pristine (111) facet of Al, ordered monolayer of the phosphonic acid C6H6F9O3P (R-PO(OH)2 → RPO3H* + ½ H2, R = 1H,1H,2H,2H-perfluorohexyl), Γ = 3.63 molecules nm⁻², 1/cell by r2SCAN+rVV10 on rev-vdW-DF2 geometries (remark: this kind of calculation missed its lab check; such changes were mostly too negative; a thicker slab binds a little more weakly) => work function change upon coating -0.15 eV
bare TiO2(110) in the rutile structure, ordered monolayer of the thiol C12H23F3S (R-SH → RS* + H*, R = 12,12,12-trifluorododecyl, H* on a surface anion), Γ = 3.92 molecules nm⁻², 3/cell by optB88-vdW on rev-vdW-DF2 geometries (remark: this kind of calculation missed its lab check; sensitive to the slab's thickness; such changes were mostly too negative; not every molecule is bonded to the surface; protons moved, so the layer isn't quite the equation's product) => work function change upon coating (vacuum level shift, no band bending) 1.27 eV
pristine (111) facet of Ir, ordered monolayer of the amine C10H6F17N (R-NH2 → RNH2*, R = 1H,1H,2H,2H-perfluorodecyl), Γ = 2.62 molecules nm⁻², 1/cell by BEEF-vdW on rev-vdW-DF2 geometries (remark: this kind of calculation missed its lab check; such changes were mostly too negative) => work function change upon coating -1.25 eV
pristine (111) facet of Pd, ordered monolayer of the carboxylic acid C5H10O2 (R-COOH → RCOO* + ½ H2, R = butyl), Γ = 5.09 molecules nm⁻², 1/cell by optB88-vdW on rev-vdW-DF2 geometries (remark: this kind of calculation missed its lab check; r2SCAN+rVV10's magnetism here may be an artefact; such changes were mostly too negative; noisy by about 0.05 eV) => work function change upon coating -1.38 eV